When the (110) surface of SnSi2Ge3 (space group C2/m) (7.9 Å film, hydrogen-capped) is calculated with GGA-PBEsol, the computed E_gap is 0.90 eV.

We ran HSE on the (1 0 0) face of Ga2BAs2Sb (space group Imm2, orthorhombic) (5.8 Å film) and found that its computed E_gap is 0.77 eV.

When ordered Cd0.2Hg0.4Zn0.4Se (space group Imm2, orthorhombic) is calculated with HSE, the computed E_gap is 0.82 eV.

We ran HSE on YAgSSe (space group P2_1, monoclinic) and found that its computed E_gap is 1.97 eV.

When the (001) surface of HfNi2Te3 (space group C2/m) (21.3 Å film) is calculated with DFT-LDA, the computed E_gap is 0.00 eV.

We ran MS2 on Cu6AuSn (space group P-6m2, hexagonal) and found that its computed E_gap is 0.00 eV.

When a (110)-oriented slab of Ca3SnSe4 (about 12 Å thick ({100} on the underlying cubic axes)) is calculated with r²SCAN, the computed E_gap is 1.69 eV.

We ran HSE on the (1 1 0) face of ordered YSc0.5In0.5N2 (space group Pmm2, orthorhombic) (8.4 Å film) and found that its computed E_gap is 1.09 eV.

When a (001)-oriented slab of Sr2TcO4 (about 13 Å thick) is calculated with TM, the computed E_gap is 0.00 eV.

When Hf3CP (space group Cmcm, orthorhombic) is calculated with r²SCAN+SOC, the computed E_gap is 0.00 eV.

When the (1 0 0) face of CaPt3Si (space group I4mm, tetragonal) (8.0 Å film) is calculated with HSE03, the computed E_gap is 0.00 eV.

We ran DFT-LDA on the (11-20) face of ordered AlAs0.4Sb0.6 (space group R3m, rhombohedral) (4.2 Å film) and found that its computed E_gap is 1.65 eV.

We ran r²SCAN+SOC on the (1 1 1) face of Hf3Si (space group Pm-3m, cubic) (9.7 Å film) and found that its computed E_gap is 0.00 eV.

We ran HSE03 on the (0 1 0) face of PuNiC2 (space group Amm2, orthorhombic) (4.5 Å film) and found that its computed E_gap is 0.00 eV.

When SrNiSiN (space group P4/nmm, tetragonal) is calculated with HSE, the computed E_gap is 0.00 eV.

When a (101) film of Sr2YCu3O6 (about 11 Å thick (on the ordered crystal's own axes)) is calculated with HSE, the computed E_gap is 0.00 eV.

We ran vdW-DF3-opt2 on the (101) surface of Hf4NiSn (space group P4/mcc) (8.4 Å film) and found that its computed E_gap is 0.00 eV.

When the (11-20) face of Ag5Al3 (space group R3m, rhombohedral) (7.3 Å film) is calculated with HSE, the computed E_gap is 0.00 eV.

We ran AM05 on Co5Ga (space group C2/m) and found that its computed E_gap is 0.00 eV.

We ran HSE on a (010)-oriented slab of Mg5Rh6Bi (about 13 Å thick ({110} on the underlying cubic axes), with Zn for the outermost Mg) and found that its computed E_gap is 0.00 eV.

We ran HSE on the (010) surface of La2RhSn4 (space group Amm2) (11.5 Å film) and found that its computed E_gap is 0.00 eV.

We ran GGA-PBEsol on the (0 1 0) face of Ba2CaNbO6 (space group C2/m, monoclinic) (11.9 Å film) and found that its computed E_gap is 0.00 eV.

We ran MS2 on ordered In0.25Al0.75P (space group Pmm2, orthorhombic) and found that its computed E_gap is 1.80 eV.

We ran DFT-LDA on a sheet of PH4I (space group P4/nmm) (1 layer) and found that its computed E_gap is 3.81 eV.